Crystal & Case & Functional & Remark & Adsorption-induced vacuum level shift ΔE$_{vac}$ (relative to the surface without adsorbate) [eV] \\
\hline
adsorbate-free β-Si$_{3}$N$_{4}$(10$\bar{1}$0) & intact adsorbed PH3, coverage = 0.76/nm2 & r²SCAN on r²SCAN+rVV10 geometries & - & -1.36 \\
hydroxylated anatase TiO$_{2}$(001) slab with 4.7 terminally bound OH per nm² of surface & intact adsorbed imidazole, coverage = 0.78/nm2 & r²SCAN on r²SCAN+rVV10 geometries & the real surface's full reconstruction is left out & -1.14 \\
α-quartz SiO$_{2}$(10$\bar{1}$0) surface with vicinal silanols at 7.6 per square nanometre & intact adsorbed ZrCl4, coverage = 0.76/nm2 & r²SCAN on r²SCAN+rVV10 geometries & - & 0.53 \\
fluorinated monoclinic HfO$_{2}$($\bar{1}$11) with a surface F density of 18.3 × 10¹⁴ cm⁻² & intact adsorbed H2O, coverage = 0.76/nm2 & r²SCAN on r²SCAN+rVV10 geometries & the surface is metastable, as it has a lower form; a bond of the surface opens & -0.37 \\
NH$_{2}$/H-terminated GaN(10$\bar{1}$0) (one NH$_{2}$ on each top-layer Ga, one H on each top-layer N) & reacted O3 (split into H2NO (with NH2 from the slab, with no bond to the surface) and O2 (on Ga)), coverage = 1.01/nm2 & r²SCAN on r²SCAN+rVV10 geometries & other products may be lower & 0.11 \\
p(2×2) asymmetric-dimer phase of clean Si$_{0.5}$Ge$_{0.5}$(100) & intact adsorbed Ru(EtCp)2, coverage = 0.82/nm2 & r²SCAN on r²SCAN+rVV10 geometries & one random arrangement of the alloy; partly dissociated, with a bond stretched by over 18% & -1.12 \\
hydroxylated wurtzite ZnO(0001) surface with 5.6 OH per nm² in bridge sites & intact adsorbed iPrOH, coverage = 0.92/nm2 & r²SCAN on r²SCAN+rVV10 geometries & the slab has an unscreened polarization field; at best metastable, as a reacted form is lower; a bond of the surface opens & 0.39 \\